Calculated properties

N_O in low-density a-InGaZnO4 (4.75 g/cm³), oxygen position formerly bound to one gallium (1.83 Å) and two indium atoms (2.10, 2.21 Å) | HSE06 (relaxed in HSE06) (remark: a learned potential made the glass; not checked against measurements, and a related check on crystals missed; one site in one model) | O-vacancy filling reaction energy vs. ½N2 (q_empty = 0, q_filled = -1, E_F at CBM, favorable below zero): 0.92 eV | O-vacancy filling reaction energy vs. ½N2 (q_empty = +2, q_filled = -1, E_F at CBM, favorable below zero): -0.68 eV